Ru5B7 in P-6m2
functional: r2SCAN meta-GGA
ΔE$_f$: -0.36 eV per atom

Cr2Ti2CN3 in P4/mmm
functional: r2SCAN meta-GGA
ΔE$_f$: -1.15 eV per atom

Cu$_2$SbAsS$_4$ in P2$_1$/m
functional: r2SCAN meta-GGA
ΔE$_f$: -0.27 eV per atom

Sc$_2$BC$_2$ in I4/mmm
functional: r2SCAN meta-GGA
ΔE$_f$: -0.70 eV per atom